With DFT-r2SCAN, we obtain for Tl substituting for In in MgAg2InF7 (Imma) (1 in 4) a ΔE_sub of 3.31 eV.
With DFT (LDA), we obtain for the (001) surface of scheelite-type BaWO4 (I41/a) (12.5 Å film) an IP of 7.20 eV.
Calculations on MgW4Ir5 (P4/mmm) with DFT-r2SCAN yield an atomic volume of 14.9 Å³/atom.
Calculations on InAl5N5P (P3m1) with r2SCAN+D3(BJ) yield an average DOS within approximately ±0.4 eV of the Fermi level of 0.042 states/eV per atom.
Calculations on NaBGeO4 (I-4) with HSEsol+SOC yield a computed band gap of 6.44 eV.
Calculations on the neutral V_Pd defect (12-fold site) in Y2Pd6B (P4/mmm) (36-atom cell, from the pure elements) with DFT-HSE06 (remark: doubtful: it includes the strain energy of another functional's geometry) yield an E_f of 1.92 eV.
With DFT-PBEsol, we obtain for the (001) surface of ScWN3 (P21/m) (15.0 Å film) an electron affinity (EA) of 3.86 eV.
Calculations on Ca2Ir2GaGe (P4mm) with DFT-PBEsol yield a compression modulus of 75 GPa.
With DFT-HSE06, we obtain for the neutral V_Si defect in KEuSiS4 (P21/m) (28-atom cell) an average DOS within approximately ±0.4 eV of the Fermi level of 0.174 states/eV per atom, an electron spin polarization in an energy window around EF of 86.52 %, a total spin moment per cell of 24 μB and a maximum site-projected spin moment of 6.506 μB.
With MACE-MPA-0 (machine-learned potential), we obtain for the Hf_Nb defect in NbRh4Al5 (P4/mmm) (1 in 4) a ΔE_sub of -0.29 eV.
Calculations on a MgSc4Al5(101) slab (P4/mmm) (12.5 Å film) with HSEsol yield an average DOS within approximately ±0.2 eV of the Fermi level of 0.452 states/eV per atom.
Calculations on a Cs4PtO4(010) slab (C2/m) (9.9 Å film) with DFT-r2SCAN yield an IP of 3.39 eV.